Simulation summary

At the rev-vdW-DF2//r²SCAN+rVV10 level, the removal of one surface atom as IrF(g) on Ir(111) + 1.3 F/nm² (adsorbed on the bare surface) (lateral cell area of 0.76 nm²) (remark: not checked against measurements; an upper bound) shows an energy cost of removal at the easiest site found, with any ligands abstracted from the surface of 8.56 eV.

According to CCSD(T)//ωB97X-D3(BJ), the fragmentation of gaseous AlH2(SH) into AlH2 and SH⁻ upon electron capture (remark: not checked against measurements) has a thermodynamic threshold (T = 0 K) of 1.88 eV.

According to r²SCAN, In-substituted wurtzite GaN (33.3% cation-site substitution) ((0001) film, 0% biaxial strain, one Ga32In16N48 SQS) (remark: not checked against measurements) has a static dielectric constant in the c-plane, strain-clamped of 10.77 and a static dielectric tensor component ε_33 at fixed strain of 11.96.

According to r²SCAN ΔSCF on r²SCAN+rVV10 geometries, a Ru atom (in C10H9Ru; bonded to 8 C, and to 2 Al and 2 Ru of the surface) of reacted RuCp2 (split into C10H9Ru (on Al and Ru) and H (on Ru)) on clean RuAl(110) surface (coverage 1.00 × 10¹⁴ cm⁻²) (remark: its lab check passed, but had no case like this; other products may be lower; less sure for a transition metal in a compound) has a Ru 3d5/2 BE shift from the substrate signal of 1.39 eV, a Ru 3d5/2 CLS in the initial-state approximation, relative to the substrate peak of 1.21 eV and a final-state relaxation term in BE(Ru 3d5/2) − BE(substrate Ru 3d5/2) of 0.18 eV.